Within LAK on r²SCAN geometries, an H atom (neighbours In at 1.83 Å (which has 4 O), Zn at 1.87 Å (4 O), Zn at 2.09 Å (4 O); nearest O at 2.30 and 2.55 Å) at interstitial H (charge -1; as H on metal; nearest metals In at 1.8 Å, Zn at 1.9 Å, Zn at 2.1 Å, In at 2.9 Å and In at 2.9 Å) in amorphous In-Zn oxide (In:Zn = 1:2) (remark: such values missed their lab check, which had only other elements; a learned potential made the glass; usually not the lowest form at this charge) is found to have a quadrupole coupling C_Q of ²H of 0.046 MHz and a field-gradient asymmetry η of 0.45. Within HSE06 on r²SCAN geometries, an In atom (with a share of the trapped electrons; neighbours O at 2.19, 2.22, 2.32 and 2.33 Å; nearest metal Ga at 2.78 Å; 2.63 Å from the defect) at interstitial H (charge -1; as a hydroxyl; nearest metals Ga at 2.4 Å, In at 2.6 Å, Ga at 2.7 Å, Ga at 2.9 Å and Ga at 2.9 Å) in amorphous In-Ga oxide (In:Ga = 1:5) (remark: such values missed their lab check, which had only other elements; a learned potential made the glass; metals trap two of the electrons, and in HSE06 such forms are almost never as stable as charge +1) is found to have a quadrupole coupling C_Q of ¹¹⁵In of -367 MHz and a field-gradient asymmetry η of 0.67.